DFT results

1. Al$_7$Te$_{10}$ (space group R32), zinc substituting for aluminum (site 3 of 3), 1/14 substitution: MACE-MPA-0 (machine-learned potential) substitution energy 0.2 eV
2. Hf$_3$S$_4$Se$_2$ (space group P-3m1), antimony substituting for selenium, 1/8 substitution: DFT (LDA) (remark: doubtful: it includes the strain energy of another functional's geometry) substitution energy 2.4 eV
3. Mg$_2$ZnS$_3$ (space group Immm), copper substituting for zinc, 1/5 substitution: revPBE+D3 (remark: doubtful: it includes the strain energy of another functional's geometry) substitution energy 2.0 eV
4. ordered Si$_{1.5}$Ge$_{0.5}$C (space group I-4m2), bismuth substituting for silicon (next to 4 C), 1/15 substitution: MACE-MPA-0 (machine-learned potential) substitution energy 4.0 eV
5. cubic ReO$_3$, tungsten substituting for rhenium, 1/8 substitution: r2SCAN+rVV10 (remark: doubtful: it includes the strain energy of another functional's geometry) substitution energy -2.6 eV
6. orthorhombic PtSi, zinc substituting for platinum, 1/16 substitution: DFT-PBE substitution energy 2.2 eV
7. TaWGe$_2$Si$_2$ (space group Amm2), gallium substituting for germanium (next to 5 Si, 2 Ta and 3 W), 1/12 substitution: DFT-PBEsol substitution energy 0.2 eV
8. ordered Sn$_{0.2}$Si$_{0.3}$Ge$_{0.5}$ (space group I-4m2), boron substituting for silicon (site 1 of 2), 1/9 substitution: DFT-PBE (remark: doubtful: it includes the strain energy of another functional's geometry) substitution energy 1.1 eV
9. Si$_5$C (space group P3m1), boron substituting for carbon, 1/4 substitution: DFT-PBE substitution energy -1.0 eV
10. InGa3Se4, Zn substituting for In in a sheet, 1 in 4: PBEsol+D3 (remark: doubtful: it includes the strain energy of another functional's geometry) substitution energy 1.0 eV
11. Ni$_3$Cu$_3$Sb$_2$ (space group P-4m2), bismuth substituting for antimony (next to 8 Cu and 4 Ni), 1/8 substitution: PET-MAD-S 1.6 (machine-learned potential) substitution energy 1.0 eV
12. HfZr$_2$TaS$_8$, yttrium substituting for zirconium (site 1 of 2) in a sheet, 1/4 substitution: DFT-PBEsol substitution energy -0.4 eV
13. CuAl$_7$ (space group C2/m), cadmium substituting for aluminum (site 1 of 4), 1/21 substitution: PET-MAD-S 1.6 (machine-learned potential) substitution energy 0.7 eV
14. ordered W$_{0.25}$Mo$_{0.75}$S$_2$ (space group Imm2), bismuth substituting for molybdenum (site 1 of 2), 1/6 substitution: r2SCAN+rVV10 (remark: doubtful: it includes the strain energy of another functional's geometry) substitution energy 6.7 eV
15. Zr$_2$CS MAX phase (space group P6$_3$/mmc), titanium substituting for zirconium, 1/16 substitution: DFT-r2SCAN substitution energy 0.6 eV
16. Ge$_2$PBr, silicon substituting for phosphorus in a sheet, +2% in-plane biaxial strain, 1 in 8 substituted: DFT-PBE (remark: doubtful: it includes the strain energy of another functional's geometry) substitution energy 1.2 eV
17. PtNi$_2$CuAl$_6$ (space group P3m1), tin substituting for aluminum (next to 6 Ni), 1/18 substitution: PET-MAD-S 1.6 (machine-learned potential) substitution energy 1.2 eV
18. InAl$_2$N$_3$ (space group P3m1), gallium substituting for aluminum (site 2 of 4), 1/12 substitution: DFT (LDA) (remark: doubtful: it includes the strain energy of another functional's geometry) substitution energy 1.8 eV
19. NbSiC$_2$ (space group P6$_3$mc), tantalum substituting for niobium, 1/8 substitution: rVV10 (remark: doubtful: it includes the strain energy of another functional's geometry) substitution energy -0.1 eV
20. cristobalite-like BPO$_4$, silicon substituting for phosphorus, 1/5 substitution: DFT-PBEsol substitution energy 1.4 eV
21. rhombohedral GeTe, antimony substituting for tellurium, +1% biaxial strain in the (0001) plane, 1/16 doping: DFT-PBEsol substitution energy 0.7 eV
22. Al2PAs (space group R3m), Hg substituting for Al (next to 1 As and 3 P), under +4.5% of biaxial strain in the (0001) plane ({111} on the underlying cubic axes), 1 in 14: BLYP (remark: doubtful: it includes the strain energy of another functional's geometry) substitution energy 2.0 eV
23. Cr3Si-type Mo$_3$Si, zinc substituting for silicon, 1/8 substitution: PET-MAD-S 1.6 (machine-learned potential) substitution energy 1.1 eV
24. ordered W$_{0.5}$Mo$_{0.5}$S$_{1.5}$Te$_{0.5}$ (space group P3m1), gallium substituting for tungsten (next to 3 S and 3 Te), 1/6 substitution: SevenNet-0+D3(BJ) (machine-learned potential) substitution energy 1.5 eV
25. ordered Sn$_{0.5}$Ge$_{0.5}$Se (space group Pmn2$_1$), tellurium substituting for selenium (next to 3 Sn), 1/16 substitution: PET-OMat-S (machine-learned potential) (remark: doubtful: it includes the strain energy of another functional's geometry) substitution energy 0.5 eV
26. ordered CdS$_{0.4}$Se$_{0.2}$Te$_{0.4}$ (space group Cm), bromine substituting for tellurium (site 2 of 2), 1/6 substitution: DFT-PBEsol (remark: doubtful: it includes the strain energy of another functional's geometry) substitution energy -0.4 eV
27. cubic Laves phase NaAu$_2$, gallium substituting for gold, 1/16 substitution: MACE-MPA-0 (machine-learned potential) substitution energy 0.0 eV
28. Sr$_3$CrN$_3$ (space group P6$_3$/m), indium substituting for chromium, 1/4 substitution: MS2 (remark: doubtful: it includes the strain energy of another functional's geometry) substitution energy 2.5 eV
29. BaH$_2$ (space group Fm-3m), strontium substituting for barium, 1/16 substitution: DFT-PBEsol substitution energy -0.1 eV
30. Ni$_3$Al$_2$ (space group P4/mmm), palladium substituting for nickel (next to 4 Al and 10 Ni), 1/24 substitution: DFT-PBEsol substitution energy -0.1 eV
31. ScGeSbTe$_4$ (space group R3m), magnesium substituting for antimony, 1/4 substitution: r2SCAN+rVV10 substitution energy -2.1 eV
32. CsRbSb2O6 (space group Fm-3m), Tl substituting for Rb, 1 in 4: DFT (LDA) (remark: doubtful: it includes the strain energy of another functional's geometry) substitution energy 2.0 eV